Computed values

compound	space group	functional	theoretical blueshift of the absorption onset from the bandgap [eV]	direct absorption onset at α = 10 μm⁻¹ [eV]	direct optical absorption coefficient α at λ = 589 nm [per μm]	η_max of an ideal 0.5 μm thick solar cell (direct transitions only) [%]
strontium silver iron nitride Sr2AgFe2N3	C2/c, no. 15	r²SCAN shifted to the HSE06 gap	0.20	1.97	14	27.0